DFT results

## Zn2GaMg (space group Pmma), +2% uniaxial strain along [001]
WC results
N(E) within ~0.2 eV of E_F: 0.320 states/eV per atom